formula & symmetry & system & theory & surface formation energy [J m-2] \\
\hline
intermetallic HfZr2(20-1) slab & C2/m & - & r2SCAN meta-GGA & 2.03 \\
Rh2CdGe & P4/mmm & (101) surface & r2SCAN meta-GGA & 1.37 \\
yttrium nickel ruthenium germanide YNiRuGe2 & I-4m2 & (001) facet, non-spin-polarized & r2SCAN meta-GGA & 1.35 \\
barium yttrium oxide Ba3Y4O9 & R3 & (10-14) facet & r2SCAN meta-GGA & 1.16 \\
intermetallic Ti2Os(110) slab & I4/mmm & - & DFT (PBE) & 2.09 \\
calcium platinum silicide CaPtSi3 & I4mm & (110) facet & r2SCAN meta-GGA & 1.09 \\
intermetallic FeBe3(111) slab & Pm-3m & - & DFT (PBE) & 2.24 \\
intermetallic ScAu2Al(331) slab & Fm-3m & - & r²SCAN+rVV10 & 1.40 \\
intermetallic Ba2CaPd2(21-31) slab & R-3 & - & r2SCAN meta-GGA & 0.54 \\
PbTi2SnO6 & P4mm & (100) surface & r²SCAN+rVV10 & 1.46 \\
TlCaI3 & Cmcm & (011) surface & r²SCAN+rVV10 & 0.24 \\
strontium palladium arsenide SrPd2As2 & P4/mmm & (102) facet & r2SCAN meta-GGA & 0.70 \\